Calculations on a neutral Se vacancy (site 5 of 7) in SnPt3SSe7 (P3m1) (48-atom cell) with LDA yield an average DOS within approximately ±0.4 eV of the Fermi level of 0.243 states/eV per atom.

Calculations on a Ge-on-Sb substitution (Ge_Sb) in GaAl3N2Sb2 (Cmm2) (substituted fraction x = 1/8) with LDA yield an average DOS within approximately ±0.4 eV of the Fermi level of 0.250 states/eV per atom.

Calculations on Ta4CoP (P4/mcc) with BEEF-vdW yield an average DOS within approximately ±0.4 eV of the Fermi level of 0.765 states/eV per atom.

With rev-vdW-DF2, we obtain for neutral antisite Y on the Pd sublattice (Y_Pd) in Y2PdAuAl4 (Amm2) (32-atom simulation cell) an average DOS within approximately ±0.4 eV of the Fermi level of 0.406 states/eV per atom.

With optB88-vdW, we obtain for NbMo3 (Immm) an average DOS within approximately ±0.4 eV of the Fermi level of 0.548 states/eV per atom.

With GGA-PBEsol, we obtain for the neutral Zn vacancy (V_Zn) (site 4 of 4) in Ta3MoZn8 (P3m1) (36-atom simulation cell) an average DOS within approximately ±0.4 eV of the Fermi level of 0.496 states/eV per atom.

Calculations on TiZr2Ga2 (P4/mbm) with LDA yield an average DOS within approximately ±0.4 eV of the Fermi level of 1.097 states/eV per atom, a spin polarization P close to the Fermi level of 0.56 % and a maximum site-projected spin moment of 0.669 Bohr magnetons.

With vdW-DF-cx, we obtain for Ag3Te2 (P2) an average DOS within approximately ±0.4 eV of the Fermi level of 0.485 states/eV per atom.

Calculations on a Fe-on-W substitution (Fe_W) (next to 7 Ta and 7 W) in Ta7W5 (Cmmm) (substituted fraction x = 1/10) with HSE yield an average DOS within approximately ±0.4 eV of the Fermi level of 0.618 states/eV per atom.

With r²SCAN+SOC, we obtain for a Bi-on-Si substitution (Bi_Si) (next to 5 Ir and 4 Ta) in TaIrSi (P21/m) (substituted fraction x = 1/12) an average DOS within approximately ±0.4 eV of the Fermi level of 0.356 states/eV per atom.

Calculations on BaMg8Al4 (I4/mmm) with LDA yield an average DOS within approximately ±0.4 eV of the Fermi level of 0.406 states/eV per atom.

With r²SCAN, we obtain for the neutral C vacancy (V_C) (site 2 of 2) in Nb5C4N (R-3m) (40-atom simulation cell) an average DOS within approximately ±0.4 eV of the Fermi level of 0.376 states/eV per atom.

Calculations on La3BiO (R-3m) with HSE12 yield an average DOS within approximately ±0.4 eV of the Fermi level of 0.809 states/eV per atom.

With r²SCAN, we obtain for Fe2CoPd (P4/mmm) an average DOS within approximately ±0.4 eV of the Fermi level of 0.564 states/eV per atom, a spin polarization P close to the Fermi level of -58.16 % and a maximum site-projected spin moment of 3.221 Bohr magnetons.

Calculations on an Ag-on-Ni substitution (Ag_Ni) in Y2IrNi (P4/mmm) (substituted fraction x = 1/8) with HISS yield an average DOS within approximately ±0.4 eV of the Fermi level of 0.380 states/eV per atom.

Calculations on W3GaAl3Ge2 (C2) with HSE yield an average DOS within approximately ±0.4 eV of the Fermi level of 0.250 states/eV per atom.

Calculations on V12Ga3Sn (Pmmm) with MS-PBEl yield an average DOS within approximately ±0.4 eV of the Fermi level of 1.286 states/eV per atom.

With GGA-PBEsol, we obtain for Hf2TaCo4Ge2Si2 (Imm2) an average DOS within approximately ±0.4 eV of the Fermi level of 0.609 states/eV per atom and a ΔH_mix relative to Ta3Co4Ge2Si2 (Immm) and Hf3Co4Ge2Si2 (Immm) of -13.79 meV per atom.

With rev-vdW-DF2, we obtain for Mo3Pd13 (Amm2) an average DOS within approximately ±0.4 eV of the Fermi level of 0.928 states/eV per atom.

With r²SCAN+rVV10, we obtain for a Sb-on-Mn substitution (Sb_Mn) in MnSe (P4/nmm) (substituted fraction x = 1/16) an average DOS within approximately ±0.4 eV of the Fermi level of 0.094 states/eV per atom, a spin polarization P close to the Fermi level of -83.82 %, a cell spin magnetic moment of 4 Bohr magnetons and a maximum site-projected spin moment of 4.105 Bohr magnetons.

With SCAN, we obtain for MoW2Al3O12 (C2/m) (remark: doubtful: the cells may differ in a second way, such as a distortion that only some of them made, so their differences needn't come from the stated change) an average DOS within approximately ±0.4 eV of the Fermi level of 0.183 states/eV per atom.

With OFR2, we obtain for the neutral Zr vacancy (V_Zr) in Zr2AuC (P63/mmc) (32-atom simulation cell) an average DOS within approximately ±0.4 eV of the Fermi level of 0.691 states/eV per atom.

With HSE, we obtain for Pd5In6 (C2/m) an average DOS within approximately ±0.4 eV of the Fermi level of 0.278 states/eV per atom.

With r²SCAN+SOC, we obtain for HfTaNb (P3m1) an average DOS within approximately ±0.4 eV of the Fermi level of 1.234 states/eV per atom.

With r²SCAN, we obtain for the neutral Ta vacancy (V_Ta) (site 2 of 2) in TaPt (Pmma) (24-atom simulation cell) an average DOS within approximately ±0.4 eV of the Fermi level of 0.574 states/eV per atom.

Calculations on neutral antisite Sc on the As sublattice (Sc_As) in Sc2SnAs (R-3m) (28-atom simulation cell) with HSE yield an average DOS within approximately ±0.4 eV of the Fermi level of 0.562 states/eV per atom.

Calculations on TiTaNb3C4 (Cm) with r²SCAN yield an average DOS within approximately ±0.4 eV of the Fermi level of 0.399 states/eV per atom and a ΔH_mix relative to TiNb4C4 (I4/m) and TiTa4C4 (I4/m) of -1.401 meV per atom.

With vdW-DF3-opt2, we obtain for neutral antisite Pt on the Ta sublattice (Pt_Ta) in TaPtS2Se2 (P3m1) (24-atom simulation cell) an average DOS within approximately ±0.4 eV of the Fermi level of 0.297 states/eV per atom.

With GGA-PBEsol, we obtain for neutral antisite Cu on the Zn sublattice (Cu_Zn) (next to 4 Ir and 8 Zn) in Ir2CuZn5 (I4/mmm) (32-atom simulation cell) an average DOS within approximately ±0.4 eV of the Fermi level of 0.323 states/eV per atom.

Calculations on neutral antisite Al on the Mo sublattice (Al_Mo) in MoAl2 (Cmcm) (36-atom simulation cell) with GGA-PBEsol yield an average DOS within approximately ±0.4 eV of the Fermi level of 0.267 states/eV per atom.

With OFR2, we obtain for Ti4C3Ge MAX phase an average DOS within approximately ±0.4 eV of the Fermi level of 0.283 states/eV per atom.

Calculations on a neutral Rh-on-Pd antisite in RhPd2Cu5 (I4/mmm) (32-atom cell) with r²SCAN yield an average DOS within approximately ±0.4 eV of the Fermi level of 0.898 states/eV per atom.